First-principles data

- Li2HfCl6 (R-3, no. 148), two-dimensional (2D) nanosheet, 2 layers: HSE06+D3 cleavage energy 0.16 J/m2
- Sn5S6Se4 (C2/m), sheet, 1 layer: r2SCAN+D3(BJ) cleavage energy 0.29 J/m2